Computed values

clean Si0.25Ge0.75(001)-2×1, band of the wag of AsH2 bonded to Si (one mode per cell) at the reacting site after the step AsH3(g) → AsH2* + H* (at the two atoms of one dimer (bare Si and bare Si)), 2.5 nm² cell
functional: r2SCAN+rVV10
remark: the product may have lower forms
wave number (harmonic): 591 cm⁻¹
harmonic frequency of the deuterated isotopologue (D replacing H): 440 cm⁻¹

SiO2(101) (α-cristobalite, 4.9 single silanols/nm²), band of the Mo-N stretch of N bonded to C and Mo (mixed with the C-N stretch of N bonded to C and Mo; rock of CH3 bonded to C; one mode per cell) at the reacting site after the step O-H* + Mo(NtBu)2(NMe2)2 → O-Mo(NtBu)2(NMe2)* + HNMe2, 1.6 nm² cell
functional: rev-vdW-DF2
remark: such values missed their lab check in r2SCAN+rVV10; the product may have lower forms
wave number (harmonic): 1087 cm⁻¹

amorphous Si3N4 with 4.3 NH2 and 4.3 NH per nm², band of the twist of NH2 bonded to Hf and Si (one mode per cell) at the reacting site after the step N-H* + HfCl4 → N-HfCl3* + HCl, 1.2 nm² cell
functional: PBEsol
remark: such values missed their lab check in r2SCAN+rVV10; one small patch, and a learned potential made the glass; the product may have lower forms
wave number (harmonic): 893 cm⁻¹

amorphous InGaZnO4 surface model (OH coverage = 6.9 nm⁻²), band of the O-H stretch of weakly hydrogen-bonded OH bonded to Ga (one mode per cell) at the reacting site before the step O-H* + Si(OEt)4 → O-Si(OEt)3* + EtOH, 1.2 nm² cell
functional: PBEsol
remark: such values missed their lab check in r2SCAN+rVV10; one small patch, and a learned potential made the glass
wave number (harmonic): 3478 cm⁻¹

Si(001)-2×1 with adsorbed H on all spectator sites, band of the Ge-H stretch of GeH bonded to Ge and two Si (one mode per cell) at the reacting site after the step Ge2H6(g) → Ge2H5* + H* (at the two atoms of one dimer (bare Ge and bare Ge)), 2.4 nm² cell
functional: PBEsol
remark: the product may have lower forms
wave number (harmonic): 2008 cm⁻¹

bare Rh(111), band of the skeletal bend at C bonded to Ni and O (mixed with the skeletal bend at Ni bonded to three C and three Rh; 2 modes per cell) at the reacting site after the step Ni(CO)4 → Ni(CO)3* + CO*, 1.0 nm² cell
functional: PBEsol
remark: such values missed their lab check in r2SCAN+rVV10; the product may have lower forms
intensity-weighted band center in the harmonic approximation: 408 cm⁻¹

alpha-Al2O3, C–Ga defect pair (C_Al–Ga_Al), charge +3, C1 symmetry, local vibrational mode: the 2nd highest of 3
functional: r²SCAN
remark: its lab check passed, but had no case like this
wave number within the harmonic approximation: 1381 cm⁻¹
harmonic vibrational wavenumber after ¹²C → ¹³C isotopic substitution of the defect's C: 1341 cm⁻¹

bare rutile SnO2(110), band of the antisymmetric Sn-O stretch of O bonded to Hf and three Sn (the lower in wavenumber of 2 such; one mode per cell) at the reacting site after the step HfCl4 → HfCl3* + Cl*, 1.3 nm² cell
functional: rev-vdW-DF2
remark: such values missed their lab check in r2SCAN+rVV10; the product may have lower forms; less sure, as it couples to atoms that were held
wave number (harmonic): 495 cm⁻¹

Ru(0001), with a quarter layer of O in hcp hollows (2×2), band of the symmetric Ru-N stretch of N bonded to two C and two Ru (mixed with the motion of the slab's own bonds; skeletal bend at N bonded to two C and two Ru; one mode per cell) at the reacting site after the step Ti(NMe2)4 → Ti(NMe2)3* + NMe2*, 1.0 nm² cell
functional: PBEsol
remark: such values missed their lab check in r2SCAN+rVV10; the product may have lower forms
wave number (harmonic): 324 cm⁻¹

AlN(10-10) slab with a single H adsorbed on every top-layer N and a single OH on every top-layer Al, band of the bend of OH bonded to Al and Hf (the lower in wavenumber of 2 such; one mode per cell) at the reacting site after the step O-H* + Hf(NMe2)4 → O-Hf(NMe2)3* + HNMe2, 0.9 nm² cell
functional: rev-vdW-DF2
remark: the product may have lower forms; less sure, as it couples to atoms that were held
wave number (harmonic): 598 cm⁻¹

Ge-I, As–S defect pair (As_Ge–S_Ge), at the measured lattice, charge +1, C3v symmetry, local vibrational mode: the only one, 2-fold degenerate
functional: RPBE
harmonic frequency calculated in the 64-atom host supercell with one k-point: 301 cm⁻¹

cuprite Cu2O, N–Zn defect pair (N_O–Zn_Cu), charge 0, C3v symmetry, local vibrational mode: the 2nd highest of 2, 2-fold degenerate
functional: HSE06 at r2SCAN's lattice
remark: its lab check passed, but had no case like this
wave number within the harmonic approximation: 692 cm⁻¹

bare Ir(111), band of the C-H stretch of CH2 bonded to C and Ir (mixed with the antisymmetric C-H stretch of CH3 bonded to C; the higher in wavenumber of 2 such; one mode per cell) at the reacting site after the step ZnEt* → Zn* + Et* (earlier: ZnEt2 dissociates at its bond to Et), 1.0 nm² cell
functional: rev-vdW-DF2
remark: such values missed their lab check in r2SCAN+rVV10; the product may have lower forms
wave number (harmonic): 2926 cm⁻¹

amorphous HfO2 surface model (OH coverage = 6.7 nm⁻²), band of the bend of OH bonded to two Hf (mixed with the antisymmetric Hf-O stretch of OH bonded to two Hf; the 5th highest in wavenumber of 6 such; 3 modes per cell) at the reacting site before the step O-H* + O-HfCl3* → (O)2HfCl2* + HCl (earlier: HfCl4 binds at O-H and loses Cl as HCl), 1.2 nm² cell
functional: r2SCAN+rVV10
remark: such values missed their lab check in r2SCAN+rVV10; one small patch, and a learned potential made the glass
intensity-weighted band center in the harmonic approximation: 620 cm⁻¹
harmonic frequency of the deuterated isotopologue (D replacing H): 520 cm⁻¹

4H-SiC, P–O defect pair (P_Si–O_i), 4H polytype, charge -1, Cs symmetry, local vibrational mode: the 2nd highest of 5, mostly of atoms other than the defect's O and P, in a phonon gap
functional: r²SCAN
remark: its lab check passed, but had no case like this
wave number within the harmonic approximation: 681 cm⁻¹
harmonic frequency ω with the defect oxygen atom labeled as ¹⁸O instead of ¹⁶O: 679 cm⁻¹
harmonic mode frequency, ¹²C/¹³C substitution at one C atom near the defect: 674 cm⁻¹

cubic Y2O3 (Ia-3), F on O's site next to Si on Y's site, charge -2, C1 symmetry, local vibrational mode: the highest of 2 found about its light atoms, mainly a stretch of O-Si
functional: r²SCAN
remark: its lab check passed, but had no case like this; the structure may be metastable in r2SCAN
wave number within the harmonic approximation: 667 cm⁻¹
harmonic vibrational frequency with silicon-30 substituted for the defect's silicon-28 atom: 663 cm⁻¹

wurtzite GaN (P6_3mc, #186), B–O defect pair (B_Ga–O_N), charge +1, Cs symmetry, local vibrational mode: the 2nd highest of 10
functional: PBEsol at r2SCAN's lattice
wave number within the harmonic approximation: 912 cm⁻¹

Mo(110) (clean), gain peak (mostly the C-O stretch of O bonded to C and two Mo; the lower in wavenumber of 2 such) in the infrared difference spectrum (after less before, reacting groups only, field normal to the surface, 20 cm-1 line width) of the step W(CO)6 → W(CO)5* + CO*, 1.1 nm² cell
functional: r2SCAN+rVV10
remark: such values missed their lab check in r2SCAN+rVV10; the product may have lower forms
wave number (harmonic): 1086 cm⁻¹

zinc-blende ZnSe, vacancy–H defect pair (V_Se–H_i), charge -1, C2v symmetry, local vibrational mode: the 2nd highest of 3, a bend or wag of H across its bonds to Zn and Zn
functional: HSE06 at r2SCAN's lattice
remark: the cell may be too small
harmonic frequency calculated in the 64-atom host supercell with one k-point: 648 cm⁻¹

monoclinic ZrO2, C–La defect pair (C_O–La_Zr), charge +3, at a 3-fold site of O, C1 symmetry, local vibrational mode: the 2nd highest of 3, an asymmetric O-C-O stretch
functional: HSE06 at r2SCAN's lattice
remark: its lab check passed, but had no case like this; the structure may be metastable in r2SCAN
wave number within the harmonic approximation: 1274 cm⁻¹

zinc-blende ZnS(110) with 1 ML of H2S (one per surface Zn), one-third dissociated into SH and H, loss peak (mostly the scissor of SH2 bonded to Zn) in the infrared difference spectrum (after less before, reacting groups only, field normal to the surface, 20 cm-1 line width) of the step S-H* + SiMe3(NMe2) → S-SiMe3* + HNMe2, 1.2 nm² cell
functional: r2SCAN+rVV10
remark: the product may have lower forms
wave number (harmonic): 1164 cm⁻¹

zinc-blende GaAs (F-43m), interstitial N, charge +1, Cs symmetry, local vibrational mode: the 2nd highest of 3
functional: PBEsol at r2SCAN's lattice
remark: the structure may be metastable in r2SCAN
harmonic frequency calculated in the 64-atom host supercell with one k-point: 637 cm⁻¹

zinc-blende InP (F-43m), C on P's site next to P on In's site, charge -1, C3v symmetry, local vibrational mode: the 2nd highest of 6, 2-fold degenerate
functional: PBEsol at r2SCAN's lattice
harmonic frequency calculated in the 64-atom host supercell with one k-point: 411 cm⁻¹